Computed values

## Si dangling bond (backed by two Si and one Ge) with added F near the interface of nitrided SiO2 on Si0.75Ge0.25(110) strained to Si, Si₀.₇₅Ge₀.₂₅ side of interface 1, d = 0.7 Å
HISS results
remark: one site in one model; the site was built around H, so may be tight; a lower structure may be missing; not checked against measurements
dissociation energy for release of a free F atom, defect charge q = 0 in both initial and final states: 5.70 eV
binding energy of F in the p-type limit (E_F at the Si₀.₇₅Ge₀.₂₅ VBM, free-atom reference, positive if bound): 5.70 eV
energy gain on capture of a neutral F atom from vacuum (Fermi level at the centre of the Si₀.₇₅Ge₀.₂₅ gap, positive if exothermic): 5.70 eV
energy cost of removing the bound F as a free atom with E_F at the conduction band edge of Si₀.₇₅Ge₀.₂₅: 5.55 eV

## O vacancy with added F near the SiO₂/Si(001) interface (model 3), 0.4 Å from interface 1 on the amorphous SiO₂ side
DFT-HSE06 results
remark: one site in one model; the passivant doesn't stay bonded at the defect; its rebonding leaves an atom further out short of a bond; its depth differs with its charge; not checked against measurements
dissociation energy for release of a free F atom, defect charge q = 0 in both initial and final states: 4.44 eV
dissociation energy to release a free F atom with the Fermi level at midgap of Si (positive if bound): 4.44 eV
binding energy E_b with respect to a free F atom (E_F at the Si CBM, E_b > 0 if bound): 4.47 eV

## nitrogen dangling bond with two Si neighbours and one Ga neighbour plus an added F atom, near the interface of Si₃N₄ grown on the polar faces of GaN, GaN(0001)/a-Si₃N₄, Ga face, interface 1, distance 1.3 Å into a-Si₃N₄
DFT-r2SCAN results
remark: one site in one model; the site was built around H, so may be tight; a lower structure may be missing; the passivant doesn't stay bonded at the defect; the defect moves or rebonds away from this site; not checked against measurements
dissociation energy for release of a free F atom, defect charge q = -1 in both initial and final states: 2.72 eV
binding energy of F in the p-type limit (E_F at the GaN VBM, free-atom reference, positive if bound): 1.82 eV
energy gain on capture of a neutral F atom from vacuum (Fermi level at the centre of the GaN gap, positive if exothermic): 2.96 eV
energy cost of removing the bound F as a free atom with E_F at the conduction band edge of GaN: 4.14 eV

## Ge DB (O_3 back-bonds) with added F near the GeO₂/Ge(001) interface, 3.6 Å from interface 2 on the amorphous GeO₂ side
HISS results
remark: one site in one model; a nearby site is lower; a lower state of another sort isn't counted; the site was built around H, so may be tight; a lower structure may be missing; not checked against measurements
dissociation energy for release of a free F atom, defect charge q = 0 in both initial and final states: 5.35 eV
dissociation energy to release a free F atom with the Fermi level at midgap of Ge (positive if bound): 5.35 eV

## an N dangling bond (backed by two Al and one Ga) with added F near the interface of Si3N4 on the polar faces of Al0.25Ga0.75N, 1.0 Å into the Al0.25Ga0.75N from interface 2, the N face, (000-1), of Al0.25Ga0.75N against Si3N4
DFT-HSE06 results
remark: one site in one model; the site was built around H, so may be tight; a lower structure may be missing; the passivant doesn't stay bonded at the defect; the defect moves or rebonds away from this site; its depth differs with its charge; not checked against measurements
dissociation energy for release of a free F atom, defect charge q = -1 in both initial and final states: 2.74 eV
energy gain on capture of a neutral F atom from vacuum (Fermi level at the centre of the Al₀.₂₅Ga₀.₇₅N gap, positive if exothermic): 2.74 eV
energy cost of removing the bound F as a free atom with E_F at the conduction band edge of Al₀.₂₅Ga₀.₇₅N: 4.42 eV

## O vacancy with added F near the amorphous HfO₂/amorphous Al₂O₃ interface, 1.9 Å from interface 1 on the amorphous HfO₂ side
DFT-HSE06 results
remark: one site in one model; not checked against measurements
dissociation energy for release of a free F atom, defect charge q = 0 in both initial and final states: 6.47 eV
dissociation energy for release of a free F atom, defect charge q = -1 in both initial and final states: 6.49 eV
fluorine binding energy (positive when bound, relative to the free atom) for E_F at the bottom of the conduction band of amorphous HfO₂: 5.39 eV

## O vacancy with added F near the amorphous La₂O₃/amorphous SiO₂ interface, 0.5 Å from interface 1 on the amorphous La₂O₃ side
DFT-HSE06 results
remark: one site in one model; a nearby site is lower; a lower state of another sort isn't counted; a lower structure may be missing; not checked against measurements
binding energy E_b referenced to an isolated F atom, positive for a bound state, for the Fermi level at the valence band maximum of amorphous La₂O₃: 5.52 eV

## oxygen vacancy with an added fluorine atom near the interface of amorphous HfO₂ deposited on monolayer WS₂, 1.1 Å from interface 1 on the amorphous HfO₂ side
HISS results
remark: one site in one model; not checked against measurements
dissociation energy for release of a free F atom, defect charge q = +1 in both initial and final states: 7.18 eV

## V_N + F near the SiO₂/GaN(11̄00) interface, GaN side of interface 1, d = 0.5 Å
DFT-HSE06 results
remark: one site in one model; not checked against measurements
energy cost of removing the bound F as a free atom with E_F at the conduction band edge of GaN: 4.98 eV

## oxygen vacancy with an added fluorine atom near the interface of monoclinic HfO₂(001) deposited on amorphous SiO₂, 0.6 Å from interface 1 on the amorphous SiO₂ side
HISS results
remark: one site in one model; not checked against measurements
dissociation energy for release of a free F atom, defect charge q = +1 in both initial and final states: 6.92 eV
dissociation energy for release of a free F atom, defect charge q = 0 in both initial and final states: 4.86 eV
binding energy (positive if bound) relative to a free F atom (Fermi level at the VBM of monoclinic HfO2): 1.36 eV
binding energy (positive if bound) relative to a free F atom (Fermi level at mid-gap of monoclinic HfO2): 4.62 eV